First-principles data

Formula; Symmetry; Case; Theory; Remark; Result
bare Ru(0001); -; "reaction IiPr → C9H15N2* + H* (by C-H scission; IiPr = 1,3-diisopropylimidazol-2-ylidene), 1.01 nm² cell"; r2SCAN+rVV10; "this method missed its lab check on barriers; crowded by its periodic images"; "activation barrier (from the adsorbed state) 0.65 eV; transition-state energy (relative to the separated reactants) -2.63 eV"
MoP; P6̄m2; freestanding NW (wire axis ∥ [0001], D = 1.56 nm), periodic Mo₂₁P₂₁ cell of 42 atoms, current parallel to the wire, at 300 K; RPBE on rescaled r2SCAN geometries; "not checked against measurements; functionals differ widely on its moments; its moments gain little, and may vanish with more k-points; the k-mesh may miscount a channel"; "ballistic conductance 13.0 G₀; ballistic conductance per cross-sectional area 0.524 ×10¹⁵ S/m²; ratio to the bulk's ballistic conductance per area 0.712; ratio to the bulk's conductivity (at the same constant relaxation time) 0.290; share of the ballistic conductance in the majority spin channel 42 %"
dissociative attachment process e + SbHBr₂ → H⁻ + SbBr₂ in the gas phase; -; -; CCSD(T)//ωB97X-D3(BJ); not checked against measurements; thermochemical threshold energy at 0 K 1.85 eV
process BaI₂(g) + e⁻ → BaI(g) + I⁺(g) + 2e⁻; -; -; ωB97M-V//ωB97X-D3(BJ); not checked against measurements; thermochemical threshold energy at 0 K 14.15 eV
bare rutile SnO2(110); -; ordered monolayer of the thiol C4H10S (R-SH → RS* + H*, R = butyl, H* on a surface anion), 4.66 molecules per nm², 2 per cell; r2SCAN+rVV10 on rev-vdW-DF2 geometries; "not checked against measurements; sensitive to the slab's thickness; the slab's gap closes, so charge may pass between its sides"; reaction energy per molecule (from the uncoated surface and the gas, negative if favourable) -1.74 eV
gas-phase reaction IrCl(PF3)2 + H2 → IrH(PF3)2 + HCl; -; -; PBE0-D3(BJ); -; "magnitude of the transition state's imaginary frequency 518 cm-1; H-H distance in the transition state (breaking bond) 1.771 Å; Ir-Cl distance in the transition state (breaking bond) 2.473 Å; Cl-H distance in the transition state (forming bond) 1.318 Å; Ir-H distance in the transition state (forming bond) 1.661 Å"
reaction 3/10 Mo3Si(s) + MoCl5(g) → 19/10 MoCl2(s) + 3/10 SiCl4(g); -; -; r2SCAN+rVV10//rev-vdW-DF2; this method missed its lab check, putting depositions too far uphill; "electronic reaction energy -2.94 eV; reaction free energy with each gas at 1 bar (200 °C) -2.02 eV; reaction free energy with each gas at 1 bar (300 °C) -1.84 eV; reaction free energy with each gas at 1 bar (400 °C) -1.66 eV"
amorphous mixed oxide of indium, gallium and zinc in the atomic proportions 1:2:1; -; Zn atom (bonded to 4 O at 1.93 to 2.05 Å), sample 3, generated by quenching, no defect introduced; HSE06 on r2SCAN geometries; "such values missed their lab check; a learned potential made the glass"; quadrupole coupling C_Q of ⁶⁷Zn 15.3 MHz
Hf₀.₅Zr₀.₅O₂:Sb (Pca2₁, 6.25% cation-site substitution, 1.56% of O sites vacant for charge balance); -; unstressed, disorder represented by a single Hf₁₅Zr₁₅Sb₂O₆₃ quasirandom cell; r2SCAN+rVV10; -; "volume per cation site 33.83 Å³; mean polar displacement of the anions from their fluorite sites 0.272 Å"
thermal atomic layer deposition of Rh on Rh(211) using [RhCl(CO)₂]2 and H₂O; -; doses: 10 Pa for 2 s then 100 Pa for 10 s, with 5 s purges; a mean-field microkinetic model on rev-vdW-DF2 (worse than guessing on published processes); "this model missed its lab check; every site acts as a step edge in the model; the model has no sink for the precursor's carbon, so any that stays limits growth; unlimited, CVD-like growth from an endless supply of gas"; "net Rh growth per cycle (200 °C) 4.4 atoms/nm²; net Rh growth per cycle (300 °C) 270 atoms/nm²; net Rh growth per cycle (400 °C) 8800 atoms/nm²"
production of SiH₃⁻ plus ScCl₂ by dissociative attachment of a free electron to vapor-phase Sc(SiH₃)Cl₂; -; -; ωB97M-V//ωB97X-D3(BJ); "not checked against measurements; unsure, as CCSD(T) disagrees"; thermochemical threshold energy at 0 K 0.91 eV
the gas-phase reaction ZnMe(tBu) → ZnMe + tBu; -; -; CCSD(T)//PBE0-D3(BJ); the same calculation in ωB97M-V missed its lab check; bond dissociation enthalpy at 298 K 271.4 kJ/mol
gaseous Hf(NH2)(NMe2)2; -; name: amidobis(dimethylamido)hafnium; ωB97M-V//ωB97X-D3(BJ); not checked against measurements; "vertical ionization energy 5.56 eV; adiabatic ionization energy 5.41 eV; adiabatic electron affinity 0.17 eV; anion vertical detachment energy 0.34 eV"
amorphous In-Ga-Zn oxide (In:Ga:Zn = 1:1:4); -; "Zn atom (bonded to 5 O; to 4 O without the defect; 2.05 Å from the defect) at an O vacancy holding one H (charge -1; as H on metal; the missing O was bonded to 1 Ga and 3 Zn; nearest metals Ga at 1.7 Å, Zn at 2.0 Å, Zn at 2.5 Å, Zn at 2.6 Å and Zn at 3.3 Å)"; r2SCAN meta-GGA; "not checked against measurements; a learned potential made the glass; it may ionize in a larger cell; metals trap two of the electrons, and in HSE06 such forms are almost never as stable as charge +1; includes a lasting rearrangement of the glass; without the cell's charged background, about 0.2 eV higher per unit of positive charge; with the core hole its sign may differ"; "initial-state Zn 1s binding-energy shift (relative to its element's mean in the defect-free film) -0.04 eV; initial-state Zn 1s binding-energy shift (relative to the same atom without the defect) 0.04 eV"
isolated Hf atom on substrate-free 1T-ZrS₂ single layer with a cross-layer S vacancy pair on nearest-neighbour top and bottom sites; -; -; r2SCAN+rVV10; "not checked against measurements; the empty opening is metastable; assumes that the spin changes freely"; barrier to pass through the sheet from where it lands 1.65 eV
densified glassy SiO₂; -; one Cl2 molecule, guest at the saddle point in one glass model's migration bottleneck, inside a ring with 10 Si and 10 O members, centred 2.14 Å from the nearest atom before gas insertion, tightest contact Cl to O 2.39 Å; r2SCAN+rVV10; "the glass is a bond-switching model; for the intact gas, which may also react with the glass"; "Bader charge of the molecule -0.03 e; bond length in the molecule 1.974 Å; largest displacement of an atom of the glass 1.19 Å; strain energy of the glass 1.53 eV; strain energy that stays once the gas is removed 0.08 eV"
amorphous mixed oxide of indium, gallium and zinc in the atomic proportions 3:1:2; -; "O atom (bonded to 1 In, 1 Ga and 1 Zn; 2.73 Å from the defect) at interstitial H (charge -1; as H on metal; nearest metals Zn at 1.6 Å, In at 2.1 Å, Zn at 2.6 Å, Zn at 2.7 Å and Zn at 3.1 Å)"; HSE06 on r2SCAN geometries; "such values missed their lab check; a learned potential made the glass; usually not the lowest form at this charge"; quadrupole coupling C_Q of ¹⁷O 4.41 MHz
antipolar orthorhombic (Pbca) Hf0.25Zr0.75O2; -; stress-free, one quasi-random Zr24Hf8O64 cell; DFT-LDA; not checked against measurements; energy relative to the polar Pca21 phase -14.5 meV per formula unit
the reaction Ta((CH3)3CN)(N(CH3)2)2(NH)* → Ta((CH3)3CN)(N(CH3)2)2* + NH* on N-terminated ε-TaN(10-11); -; -; harmonic transition-state theory on rev-vdW-DF2; this method missed its lab check on barriers; "log10 of the forward rate constant in s⁻¹ (200 °C) 5.2; log10 of the forward rate constant in s⁻¹ (300 °C) 6.3; log10 of the forward rate constant in s⁻¹ (400 °C) 7.2; log10 of the backward rate constant in s⁻¹ (300 °C, per site at unit coverages) -3.4"
PH₃/hydroxylated bixbyite In₂O₃(111), bridging OH density 3.4 nm⁻²; -; adsorbed as the whole molecule, 0.56 per square nanometre; HSE06-D3//r2SCAN+rVV10; not checked against measurements; adsorption energy (negative if bound) -0.70 eV
glassy HfO₂; -; reaction Hf-O + H2 → Hf-H + H-O of one molecule with one Hf-O bond, lowest of all such bonds tested; PBE0-D3(BJ) on r2SCAN+rVV10 geometries; "barely checked against measurements; a learned potential made the glass; probably about 0.2 eV too low, to judge by coupled cluster on molecules; the search is unsure in glasses with a metal; the attacked bond doesn't fully break; a higher saddle may lie on the way"; transition-state energy (relative to the free gas and the empty glass) 0.56 eV
Si(110):H (1 H per top Si); -; etch step (*Si)(*SiH)2SiF + HCl(g) → (*SiH)2SiClF + *SiH (HCl breaking the Si-Si back bond), lateral cell size: 1.25 nm²; RPBE//r2SCAN+rVV10; r2SCAN+rVV10 missed its lab check on barriers; "activation barrier (from the adsorbed state) 2.36 eV; transition-state energy (relative to the separated reactants) 2.35 eV; reverse barrier 2.53 eV"
[Ag(CH₂N₅)(H₂O)](aq); -; "linear, singlet, ligand bound by 1 ring N; ligand, in any protonation state: 5-aminotetrazolate"; B3LYP-D4/C-PCM with no outer waters; -; "O-H bond length of the most positive H 0.972 Å; zero-point energy 201.8 kJ/mol; coordination number of Ag 2"
clean (0001) face of AlN in the (2×2) aluminum-adatom phase; -; "reaction H2(g) → H* + H* (dissociative adsorption; H goes to the Al rest atom and H to the Al adatom) at an adatom and the nearest rest atom (bare Al and bare Al), computational cell spanning 1.00 nm^2"; transition-state theory on RPBE//r2SCAN+rVV10; r2SCAN+rVV10 missed its lab check on barriers; "log10 of the rate of crossing the barrier in s⁻¹ (from the gas at 1 Torr, per free site, 1100 °C) 3.5; log10 of the rate of crossing the barrier in s⁻¹ (from the gas at 1 Torr, per free site, 1350 °C) 3.6; log10 of the rate of crossing the barrier in s⁻¹ (from the gas at 1 Torr, per free site, 1600 °C) 3.6"